Simulation summary

Q: What does HSE06+D3 give for InGaO2 (R3m)?
A: The formation energy is -1.34 eV/atom.

Q: What does DFT-HSE06 give for PbTh3O8 (P4/nbm, #125)?
A: The magnetic moment is 0.00 μB/atom.

Q: What does DFT-r2SCAN give for a (11-20)-oriented surface of TaNb6Al (R-3m, #166)?
A: The surface energy is 2.27 J/m2.

Task: estimate the HSEsol result for ZnGaAlSiAs4 (I-4, #82).
Answer: formation energy -0.40 eV/atom

Task: estimate the DFT-r2SCAN result for a (01-13)-oriented surface of Ca3HfAs2F4 (P-3m1, #164).
Answer: surface energy 0.63 J/m2

Task: estimate the DFT-r2SCAN result for a (100)-oriented surface of ordered CdSe1.5S0.5 (P21, #4).
Answer: surface energy 0.31 J/m2

Q: What does DFT-HSE06 give for Mg2SnTa2O9 (Cc, #9)?
A: The computed band gap is 4.83 eV.

Task: estimate the DFT-HSE06 result for Zn2BeTe3 (Imm2, #44).
Answer: computed least direct gap 2.78 eV, computed band gap with spin-orbit coupling 2.50 eV, density 5.44 g/cm³ and energy above competing phases 15 meV/atom